According to Boltzmann equation in PET-MAD, on a structure that the potential relaxed and DFT didn't, KBeAlAsP [Imm2] (temperature: 300) has a MLIP-BTE fraction of phonon thermal conductivity arising from intermode tunneling at 300 K of 2.44 %, a fraction of the scattering of heat-carrying phonons arising from four-phonon (4ph) processes at 300 K in a Boltzmann transport calculation with a machine learning interatomic potential (MLIP) of 18.0 %, a thermal-conductivity-weighted median phonon mean free path at 300 K from the BTE with a machine-learning interatomic potential of 20.8 nm, a lattice thermal conductivity along the a axis at 300 K from the Boltzmann transport equation with a machine learning interatomic potential of 5.14 W m⁻¹ K⁻¹, a phononic thermal conductivity κph parallel to the crystallographic b axis at 300 K from the BTE with a machine learning potential (MLP) of 5.82 W m⁻¹ K⁻¹ and a phonon thermal conductivity along the c axis at 300 K from the BTE with an ML potential of 1.59 W m⁻¹ K⁻¹.
According to Boltzmann equation in PET-MAD, on a structure that the potential relaxed and DFT didn't, Sc4C3 [I-43d] (temperature: 300) has a MLIP-BTE fraction of phonon thermal conductivity arising from intermode tunneling at 300 K of 7.36 %, a fraction of the scattering of heat-carrying phonons arising from four-phonon (4ph) processes at 300 K in a Boltzmann transport calculation with a machine learning interatomic potential (MLIP) of 8.3 %, a thermal-conductivity-weighted median phonon mean free path at 300 K from the BTE with a machine-learning interatomic potential of 22.3 nm, a lattice thermal conductivity along the a axis at 300 K from the Boltzmann transport equation with a machine learning interatomic potential of 11.31 W m⁻¹ K⁻¹, a phononic thermal conductivity κph parallel to the crystallographic b axis at 300 K from the BTE with a machine learning potential (MLP) of 11.31 W m⁻¹ K⁻¹ and a phonon thermal conductivity along the c axis at 300 K from the BTE with an ML potential of 11.31 W m⁻¹ K⁻¹.
According to Boltzmann equation in PET-MAD, on a structure that the potential relaxed and DFT didn't, CuPt2BS4 [P222_1] (temperature: 300) has a MLIP-BTE fraction of phonon thermal conductivity arising from intermode tunneling at 300 K of 1.02 %, a fraction of the scattering of heat-carrying phonons arising from four-phonon (4ph) processes at 300 K in a Boltzmann transport calculation with a machine learning interatomic potential (MLIP) of 8.1 %, a thermal-conductivity-weighted median phonon mean free path at 300 K from the BTE with a machine-learning interatomic potential of 167.3 nm, a lattice thermal conductivity along the a axis at 300 K from the Boltzmann transport equation with a machine learning interatomic potential of 17.66 W m⁻¹ K⁻¹, a phononic thermal conductivity κph parallel to the crystallographic b axis at 300 K from the BTE with a machine learning potential (MLP) of 9.95 W m⁻¹ K⁻¹ and a phonon thermal conductivity along the c axis at 300 K from the BTE with an ML potential of 18.16 W m⁻¹ K⁻¹.
At the Boltzmann equation in PET-MAD, on a structure that the potential relaxed and DFT didn't level, GaAlP2 [R3m] (temperature: 300) shows a MLIP-BTE fraction of phonon thermal conductivity arising from intermode tunneling at 300 K of 0.43 %, a fraction of the scattering of heat-carrying phonons arising from four-phonon (4ph) processes at 300 K in a Boltzmann transport calculation with a machine learning interatomic potential (MLIP) of 7.2 %, a thermal-conductivity-weighted median phonon mean free path at 300 K from the BTE with a machine-learning interatomic potential of 286.9 nm, a lattice thermal conductivity along the a axis at 300 K from the Boltzmann transport equation with a machine learning interatomic potential of 54.06 W m⁻¹ K⁻¹, a phononic thermal conductivity κph parallel to the crystallographic b axis at 300 K from the BTE with a machine learning potential (MLP) of 54.06 W m⁻¹ K⁻¹ and a phonon thermal conductivity along the c axis at 300 K from the BTE with an ML potential of 42.34 W m⁻¹ K⁻¹.
According to Boltzmann equation in PET-OMat, on a structure that the potential relaxed and DFT didn't, Mg3CoO4 [Pm-3m] (temperature: 300) has a MLIP-BTE fraction of phonon thermal conductivity arising from intermode tunneling at 300 K of 3.00 %, a fraction of the scattering of heat-carrying phonons arising from four-phonon (4ph) processes at 300 K in a Boltzmann transport calculation with a machine learning interatomic potential (MLIP) of 8.0 %, a thermal-conductivity-weighted median phonon mean free path at 300 K from the BTE with a machine-learning interatomic potential of 77.1 nm, a lattice thermal conductivity along the a axis at 300 K from the Boltzmann transport equation with a machine learning interatomic potential of 22.86 W m⁻¹ K⁻¹, a phononic thermal conductivity κph parallel to the crystallographic b axis at 300 K from the BTE with a machine learning potential (MLP) of 22.86 W m⁻¹ K⁻¹ and a phonon thermal conductivity along the c axis at 300 K from the BTE with an ML potential of 22.86 W m⁻¹ K⁻¹.
According to Boltzmann equation in PET-MAD, on a structure that the potential relaxed and DFT didn't, CaPtO3 [R-3] (temperature: 300) has a MLIP-BTE fraction of phonon thermal conductivity arising from intermode tunneling at 300 K of 4.57 %, a fraction of the scattering of heat-carrying phonons arising from four-phonon (4ph) processes at 300 K in a Boltzmann transport calculation with a machine learning interatomic potential (MLIP) of 7.3 %, a thermal-conductivity-weighted median phonon mean free path at 300 K from the BTE with a machine-learning interatomic potential of 28.0 nm, a lattice thermal conductivity along the a axis at 300 K from the Boltzmann transport equation with a machine learning interatomic potential of 7.97 W m⁻¹ K⁻¹, a phononic thermal conductivity κph parallel to the crystallographic b axis at 300 K from the BTE with a machine learning potential (MLP) of 7.97 W m⁻¹ K⁻¹ and a phonon thermal conductivity along the c axis at 300 K from the BTE with an ML potential of 4.83 W m⁻¹ K⁻¹.
At the Boltzmann equation in PET-MAD, on a structure that the potential relaxed and DFT didn't level, Rb2TlSbTe3 [P213] (temperature: 300) shows a MLIP-BTE fraction of phonon thermal conductivity arising from intermode tunneling at 300 K of 39.12 %, a fraction of the scattering of heat-carrying phonons arising from four-phonon (4ph) processes at 300 K in a Boltzmann transport calculation with a machine learning interatomic potential (MLIP) of 11.2 %, a thermal-conductivity-weighted median phonon mean free path at 300 K from the BTE with a machine-learning interatomic potential of 8.9 nm, a lattice thermal conductivity along the a axis at 300 K from the Boltzmann transport equation with a machine learning interatomic potential of 0.28 W m⁻¹ K⁻¹, a phononic thermal conductivity κph parallel to the crystallographic b axis at 300 K from the BTE with a machine learning potential (MLP) of 0.28 W m⁻¹ K⁻¹ and a phonon thermal conductivity along the c axis at 300 K from the BTE with an ML potential of 0.28 W m⁻¹ K⁻¹.
According to Boltzmann equation in PET-OMat, on a structure that the potential relaxed and DFT didn't, La2NiO4 [P4_2/ncm] (temperature: 300) has a MLIP-BTE fraction of phonon thermal conductivity arising from intermode tunneling at 300 K of 31.34 %, a fraction of the scattering of heat-carrying phonons arising from four-phonon (4ph) processes at 300 K in a Boltzmann transport calculation with a machine learning interatomic potential (MLIP) of 10.8 %, a thermal-conductivity-weighted median phonon mean free path at 300 K from the BTE with a machine-learning interatomic potential of 5.4 nm, a lattice thermal conductivity along the a axis at 300 K from the Boltzmann transport equation with a machine learning interatomic potential of 2.08 W m⁻¹ K⁻¹, a phononic thermal conductivity κph parallel to the crystallographic b axis at 300 K from the BTE with a machine learning potential (MLP) of 2.08 W m⁻¹ K⁻¹ and a phonon thermal conductivity along the c axis at 300 K from the BTE with an ML potential of 2.12 W m⁻¹ K⁻¹.
At the Boltzmann equation in PET-MAD, on a structure that the potential relaxed and DFT didn't level, Ba11InSb3As6 [Iba2] (temperature: 300) shows a MLIP-BTE fraction of phonon thermal conductivity arising from intermode tunneling at 300 K of 69.55 %, a fraction of the scattering of heat-carrying phonons arising from four-phonon (4ph) processes at 300 K in a Boltzmann transport calculation with a machine learning interatomic potential (MLIP) of 14.7 %, a thermal-conductivity-weighted median phonon mean free path at 300 K from the BTE with a machine-learning interatomic potential of 5.7 nm, a lattice thermal conductivity along the a axis at 300 K from the Boltzmann transport equation with a machine learning interatomic potential of 0.30 W m⁻¹ K⁻¹, a phononic thermal conductivity κph parallel to the crystallographic b axis at 300 K from the BTE with a machine learning potential (MLP) of 0.27 W m⁻¹ K⁻¹ and a phonon thermal conductivity along the c axis at 300 K from the BTE with an ML potential of 0.31 W m⁻¹ K⁻¹.
According to Boltzmann equation in PET-MAD, on a structure that the potential relaxed and DFT didn't, LiBO2 [P-4m2] (temperature: 300, grain: 20) has a MLIP-BTE fraction of phonon thermal conductivity arising from intermode tunneling at 300 K of 0.18 %, a fraction of the scattering of heat-carrying phonons arising from four-phonon (4ph) processes at 300 K in a Boltzmann transport calculation with a machine learning interatomic potential (MLIP) of 2.9 %, a thermal-conductivity-weighted median phonon mean free path at 300 K from the BTE with a machine-learning interatomic potential of 63.2 nm, a lattice thermal conductivity along the a axis at 300 K from the Boltzmann transport equation with a machine learning interatomic potential of 154.22 W m⁻¹ K⁻¹, a phononic thermal conductivity κph parallel to the crystallographic b axis at 300 K from the BTE with a machine learning potential (MLP) of 154.22 W m⁻¹ K⁻¹ and a phonon thermal conductivity along the c axis at 300 K from the BTE with an ML potential of 40.08 W m⁻¹ K⁻¹.
At the Boltzmann equation in PET-MAD, on a structure that the potential relaxed and DFT didn't level, CsAsOF2 [P212121] (temperature: 300) shows a MLIP-BTE fraction of phonon thermal conductivity arising from intermode tunneling at 300 K of 27.92 %, a fraction of the scattering of heat-carrying phonons arising from four-phonon (4ph) processes at 300 K in a Boltzmann transport calculation with a machine learning interatomic potential (MLIP) of 13.4 %, a thermal-conductivity-weighted median phonon mean free path at 300 K from the BTE with a machine-learning interatomic potential of 3.0 nm, a lattice thermal conductivity along the a axis at 300 K from the Boltzmann transport equation with a machine learning interatomic potential of 0.47 W m⁻¹ K⁻¹, a phononic thermal conductivity κph parallel to the crystallographic b axis at 300 K from the BTE with a machine learning potential (MLP) of 1.12 W m⁻¹ K⁻¹ and a phonon thermal conductivity along the c axis at 300 K from the BTE with an ML potential of 0.94 W m⁻¹ K⁻¹.
According to Boltzmann equation in PET-MAD, on a structure that the potential relaxed and DFT didn't, InGaO3 [P6_3/mmc] (temperature: 300) has a MLIP-BTE fraction of phonon thermal conductivity arising from intermode tunneling at 300 K of 1.00 %, a fraction of the scattering of heat-carrying phonons arising from four-phonon (4ph) processes at 300 K in a Boltzmann transport calculation with a machine learning interatomic potential (MLIP) of 4.0 %, a thermal-conductivity-weighted median phonon mean free path at 300 K from the BTE with a machine-learning interatomic potential of 89.9 nm, a lattice thermal conductivity along the a axis at 300 K from the Boltzmann transport equation with a machine learning interatomic potential of 24.80 W m⁻¹ K⁻¹, a phononic thermal conductivity κph parallel to the crystallographic b axis at 300 K from the BTE with a machine learning potential (MLP) of 24.80 W m⁻¹ K⁻¹ and a phonon thermal conductivity along the c axis at 300 K from the BTE with an ML potential of 18.49 W m⁻¹ K⁻¹.
According to Boltzmann equation in PET-MAD, on a structure that the potential relaxed and DFT didn't, Rb2KInBi2 [Ibam] (temperature: 300) has a MLIP-BTE fraction of phonon thermal conductivity arising from intermode tunneling at 300 K of 12.00 %, a fraction of the scattering of heat-carrying phonons arising from four-phonon (4ph) processes at 300 K in a Boltzmann transport calculation with a machine learning interatomic potential (MLIP) of 13.0 %, a thermal-conductivity-weighted median phonon mean free path at 300 K from the BTE with a machine-learning interatomic potential of 14.4 nm, a lattice thermal conductivity along the a axis at 300 K from the Boltzmann transport equation with a machine learning interatomic potential of 0.47 W m⁻¹ K⁻¹, a phononic thermal conductivity κph parallel to the crystallographic b axis at 300 K from the BTE with a machine learning potential (MLP) of 0.36 W m⁻¹ K⁻¹ and a phonon thermal conductivity along the c axis at 300 K from the BTE with an ML potential of 0.75 W m⁻¹ K⁻¹.
At the Boltzmann equation in PET-MAD, on a structure that the potential relaxed and DFT didn't level, RbGeB3 [R-3m] (temperature: 300) shows a MLIP-BTE fraction of phonon thermal conductivity arising from intermode tunneling at 300 K of 1.22 %, a fraction of the scattering of heat-carrying phonons arising from four-phonon (4ph) processes at 300 K in a Boltzmann transport calculation with a machine learning interatomic potential (MLIP) of 5.9 %, a thermal-conductivity-weighted median phonon mean free path at 300 K from the BTE with a machine-learning interatomic potential of 78.7 nm, a lattice thermal conductivity along the a axis at 300 K from the Boltzmann transport equation with a machine learning interatomic potential of 14.65 W m⁻¹ K⁻¹, a phononic thermal conductivity κph parallel to the crystallographic b axis at 300 K from the BTE with a machine learning potential (MLP) of 14.65 W m⁻¹ K⁻¹ and a phonon thermal conductivity along the c axis at 300 K from the BTE with an ML potential of 4.48 W m⁻¹ K⁻¹.
At the Boltzmann equation in PET-MAD, on a structure that the potential relaxed and DFT didn't level, K7NaGe6Si2 [Pa-3] (temperature: 300) shows a MLIP-BTE fraction of phonon thermal conductivity arising from intermode tunneling at 300 K of 31.57 %, a fraction of the scattering of heat-carrying phonons arising from four-phonon (4ph) processes at 300 K in a Boltzmann transport calculation with a machine learning interatomic potential (MLIP) of 7.6 %, a thermal-conductivity-weighted median phonon mean free path at 300 K from the BTE with a machine-learning interatomic potential of 18.9 nm, a lattice thermal conductivity along the a axis at 300 K from the Boltzmann transport equation with a machine learning interatomic potential of 0.48 W m⁻¹ K⁻¹, a phononic thermal conductivity κph parallel to the crystallographic b axis at 300 K from the BTE with a machine learning potential (MLP) of 0.48 W m⁻¹ K⁻¹ and a phonon thermal conductivity along the c axis at 300 K from the BTE with an ML potential of 0.48 W m⁻¹ K⁻¹.
At the Boltzmann equation in PET-MAD, on a structure that the potential relaxed and DFT didn't level, Cs3CdGaSe4 [P2_12_12_1] (temperature: 300) shows a MLIP-BTE fraction of phonon thermal conductivity arising from intermode tunneling at 300 K of 63.19 %, a fraction of the scattering of heat-carrying phonons arising from four-phonon (4ph) processes at 300 K in a Boltzmann transport calculation with a machine learning interatomic potential (MLIP) of 16.5 %, a thermal-conductivity-weighted median phonon mean free path at 300 K from the BTE with a machine-learning interatomic potential of 1.8 nm, a lattice thermal conductivity along the a axis at 300 K from the Boltzmann transport equation with a machine learning interatomic potential of 0.16 W m⁻¹ K⁻¹, a phononic thermal conductivity κph parallel to the crystallographic b axis at 300 K from the BTE with a machine learning potential (MLP) of 0.32 W m⁻¹ K⁻¹ and a phonon thermal conductivity along the c axis at 300 K from the BTE with an ML potential of 0.18 W m⁻¹ K⁻¹.
According to Boltzmann equation in PET-MAD, on a structure that the potential relaxed and DFT didn't, Ca2Pt3O8 [R-3m] (temperature: 300) has a MLIP-BTE fraction of phonon thermal conductivity arising from intermode tunneling at 300 K of 1.13 %, a fraction of the scattering of heat-carrying phonons arising from four-phonon (4ph) processes at 300 K in a Boltzmann transport calculation with a machine learning interatomic potential (MLIP) of 3.4 %, a thermal-conductivity-weighted median phonon mean free path at 300 K from the BTE with a machine-learning interatomic potential of 103.7 nm, a lattice thermal conductivity along the a axis at 300 K from the Boltzmann transport equation with a machine learning interatomic potential of 26.53 W m⁻¹ K⁻¹, a phononic thermal conductivity κph parallel to the crystallographic b axis at 300 K from the BTE with a machine learning potential (MLP) of 26.53 W m⁻¹ K⁻¹ and a phonon thermal conductivity along the c axis at 300 K from the BTE with an ML potential of 12.95 W m⁻¹ K⁻¹.
At the Boltzmann equation in PET-MAD, on a structure that the potential relaxed and DFT didn't level, LaZnAsO [R-3m] (temperature: 300) shows a MLIP-BTE fraction of phonon thermal conductivity arising from intermode tunneling at 300 K of 2.14 %, a fraction of the scattering of heat-carrying phonons arising from four-phonon (4ph) processes at 300 K in a Boltzmann transport calculation with a machine learning interatomic potential (MLIP) of 5.7 %, a thermal-conductivity-weighted median phonon mean free path at 300 K from the BTE with a machine-learning interatomic potential of 53.5 nm, a lattice thermal conductivity along the a axis at 300 K from the Boltzmann transport equation with a machine learning interatomic potential of 7.09 W m⁻¹ K⁻¹, a phononic thermal conductivity κph parallel to the crystallographic b axis at 300 K from the BTE with a machine learning potential (MLP) of 7.09 W m⁻¹ K⁻¹ and a phonon thermal conductivity along the c axis at 300 K from the BTE with an ML potential of 3.91 W m⁻¹ K⁻¹.
According to Boltzmann equation in PET-MAD, on a structure that the potential relaxed and DFT didn't, LaCuO2 [R-3m] (temperature: 300, grain: 20) has a MLIP-BTE fraction of phonon thermal conductivity arising from intermode tunneling at 300 K of 0.86 %, a fraction of the scattering of heat-carrying phonons arising from four-phonon (4ph) processes at 300 K in a Boltzmann transport calculation with a machine learning interatomic potential (MLIP) of 20.1 %, a thermal-conductivity-weighted median phonon mean free path at 300 K from the BTE with a machine-learning interatomic potential of 153.6 nm, a lattice thermal conductivity along the a axis at 300 K from the Boltzmann transport equation with a machine learning interatomic potential of 13.84 W m⁻¹ K⁻¹, a phononic thermal conductivity κph parallel to the crystallographic b axis at 300 K from the BTE with a machine learning potential (MLP) of 13.84 W m⁻¹ K⁻¹ and a phonon thermal conductivity along the c axis at 300 K from the BTE with an ML potential of 15.81 W m⁻¹ K⁻¹.
At the Boltzmann equation in PET-MAD, on a structure that the potential relaxed and DFT didn't level, Cu2MgHfO4 [P2/m] (temperature: 300) shows a MLIP-BTE fraction of phonon thermal conductivity arising from intermode tunneling at 300 K of 2.73 %, a fraction of the scattering of heat-carrying phonons arising from four-phonon (4ph) processes at 300 K in a Boltzmann transport calculation with a machine learning interatomic potential (MLIP) of 14.6 %, a thermal-conductivity-weighted median phonon mean free path at 300 K from the BTE with a machine-learning interatomic potential of 33.6 nm, a lattice thermal conductivity along the a axis at 300 K from the Boltzmann transport equation with a machine learning interatomic potential of 5.63 W m⁻¹ K⁻¹, a phononic thermal conductivity κph parallel to the crystallographic b axis at 300 K from the BTE with a machine learning potential (MLP) of 8.27 W m⁻¹ K⁻¹ and a phonon thermal conductivity along the c axis at 300 K from the BTE with an ML potential of 11.24 W m⁻¹ K⁻¹.
According to Boltzmann equation in PET-MAD, on a structure that the potential relaxed and DFT didn't, AgVTeO6 [Pna2_1] (temperature: 300) has a MLIP-BTE fraction of phonon thermal conductivity arising from intermode tunneling at 300 K of 31.67 %, a fraction of the scattering of heat-carrying phonons arising from four-phonon (4ph) processes at 300 K in a Boltzmann transport calculation with a machine learning interatomic potential (MLIP) of 10.0 %, a thermal-conductivity-weighted median phonon mean free path at 300 K from the BTE with a machine-learning interatomic potential of 4.1 nm, a lattice thermal conductivity along the a axis at 300 K from the Boltzmann transport equation with a machine learning interatomic potential of 2.04 W m⁻¹ K⁻¹, a phononic thermal conductivity κph parallel to the crystallographic b axis at 300 K from the BTE with a machine learning potential (MLP) of 1.92 W m⁻¹ K⁻¹ and a phonon thermal conductivity along the c axis at 300 K from the BTE with an ML potential of 3.23 W m⁻¹ K⁻¹.
According to Boltzmann equation in PET-MAD, on a structure that the potential relaxed and DFT didn't, CaHgO2 [R-3m] (temperature: 300) has a MLIP-BTE fraction of phonon thermal conductivity arising from intermode tunneling at 300 K of 1.20 %, a fraction of the scattering of heat-carrying phonons arising from four-phonon (4ph) processes at 300 K in a Boltzmann transport calculation with a machine learning interatomic potential (MLIP) of 6.4 %, a thermal-conductivity-weighted median phonon mean free path at 300 K from the BTE with a machine-learning interatomic potential of 38.1 nm, a lattice thermal conductivity along the a axis at 300 K from the Boltzmann transport equation with a machine learning interatomic potential of 12.18 W m⁻¹ K⁻¹, a phononic thermal conductivity κph parallel to the crystallographic b axis at 300 K from the BTE with a machine learning potential (MLP) of 12.18 W m⁻¹ K⁻¹ and a phonon thermal conductivity along the c axis at 300 K from the BTE with an ML potential of 16.76 W m⁻¹ K⁻¹.
At the Boltzmann equation in PET-MAD, on a structure that the potential relaxed and DFT didn't level, RbBaSnNbO6 [F-43m] (temperature: 300) shows a MLIP-BTE fraction of phonon thermal conductivity arising from intermode tunneling at 300 K of 4.00 %, a fraction of the scattering of heat-carrying phonons arising from four-phonon (4ph) processes at 300 K in a Boltzmann transport calculation with a machine learning interatomic potential (MLIP) of 4.0 %, a thermal-conductivity-weighted median phonon mean free path at 300 K from the BTE with a machine-learning interatomic potential of 29.1 nm, a lattice thermal conductivity along the a axis at 300 K from the Boltzmann transport equation with a machine learning interatomic potential of 9.73 W m⁻¹ K⁻¹, a phononic thermal conductivity κph parallel to the crystallographic b axis at 300 K from the BTE with a machine learning potential (MLP) of 9.73 W m⁻¹ K⁻¹ and a phonon thermal conductivity along the c axis at 300 K from the BTE with an ML potential of 9.73 W m⁻¹ K⁻¹.
According to Boltzmann equation in PET-OMat, on a structure that the potential relaxed and DFT didn't, MnIr2O4 [Fd-3m] (temperature: 300) has a MLIP-BTE fraction of phonon thermal conductivity arising from intermode tunneling at 300 K of 1.39 %, a fraction of the scattering of heat-carrying phonons arising from four-phonon (4ph) processes at 300 K in a Boltzmann transport calculation with a machine learning interatomic potential (MLIP) of 12.4 %, a thermal-conductivity-weighted median phonon mean free path at 300 K from the BTE with a machine-learning interatomic potential of 90.4 nm, a lattice thermal conductivity along the a axis at 300 K from the Boltzmann transport equation with a machine learning interatomic potential of 29.10 W m⁻¹ K⁻¹, a phononic thermal conductivity κph parallel to the crystallographic b axis at 300 K from the BTE with a machine learning potential (MLP) of 29.10 W m⁻¹ K⁻¹ and a phonon thermal conductivity along the c axis at 300 K from the BTE with an ML potential of 29.10 W m⁻¹ K⁻¹.